zinc-blende Ge0.5Si0.5, Mn(Si) / DD-RSH-CAM (remark: this charge state isn't settled) / Mn–Ge nearest-neighbour bond length for charge -2 2.45 Å / off-center displacement of Mn (charge state -2) 0.12 Å